First-principles data

At the LAK on r2SCAN geometries level, an O atom (bonded to 2 In and 1 Ga; 3.44 Å from the defect) at an O vacancy holding two H (charge +2; as one H on metal and a hydroxyl; the missing O was bonded to 2 In and 1 Zn; nearest metals In at 2.0 Å, Zn at 2.5 Å, Zn at 2.8 Å, Zn at 3.7 Å and Ga at 4.0 Å) in low-density a-InGaZnO4 (ρ = 4.75 g/cm³) (remark: such values missed their lab check; a learned potential made the glass; includes a lasting rearrangement of the glass) shows an electric quadrupole coupling constant C_Q of the O-17 nucleus of 5.43 MHz.